Calculated properties

| formula | system | method | remark | result |
|---|---|---|---|---|
| electron-impact cracking of Fe(C<sub>2</sub>H<sub>4</sub>)(CO)<sub>3</sub> gas to Fe(C<sub>2</sub>H<sub>4</sub>)(CO)<sub>2</sub>⁺ + CO + 2e⁻ | - | PBE0-D3(BJ)//ωB97X-D3(BJ) | not checked against measurements; a ground state's spin is unsure | thermochemical threshold E<sub>th</sub>(0 K) 7.86 eV |
| conversion of adsorbed MoCl<sub>5</sub> and adsorbed SiI<sub>3</sub> into adsorbed MoCl<sub>4</sub> and adsorbed SiClI<sub>3</sub> on Si-terminated tetragonal MoSi<sub>2</sub>(112) | - | harmonic transition-state theory on r²SCAN+rVV10//rev-vdW-DF2 | the same calculation in rev-vdW-DF2 missed its lab check on barriers; close to its periodic image, so may depend on the cell's size; a much lower path may exist; only an estimate, as no saddle converged; further bonds break past the saddle | lg(k<sub>f</sub>/s⁻¹) at 200 °C, site-normalised, unit coverages -2.1; lg(k<sub>f</sub>/s⁻¹) at 300 °C, site-normalised, unit coverages 0.3; lg(k<sub>f</sub>/s⁻¹) at 400 °C, site-normalised, unit coverages 2.0 |
| added oxygen atom in amorphous TaC | in one simulation cell, at the highest saddle point of the most favorable long-range diffusion path, 1.95, 1.96 and 1.99 Å from neighboring Ta atoms, excluding zero-point energy | RPBE on rescaled r²SCAN geometries | not checked against measurements; the glass itself settled at a site, which makes this unsure; a most stable site has a host atom moved to another place, and a lower one may have been missed; for H in metallic glasses such barriers are mostly above the measured ones; a learned potential made the glass | diffusion energy barrier 3.20 eV |
| an interstitial O2 molecule in amorphous In-Ga-Zn oxide (In:Ga:Zn = 3:1:1) | at a site beside a void where it rests at charge 0 as a triplet O2 molecule, with O bonded to no metal, and O bonded to In at 2.61 Å, Fermi level at the conduction band minimum, against O2 gas | HSE | a learned potential made the glass; not checked against measurements, and a related check on crystals missed; without dispersion; one site in one model | formation energy in charge state 0 1.27 eV; formation energy in charge state -1 0.88 eV; formation energy in charge state -2 1.02 eV |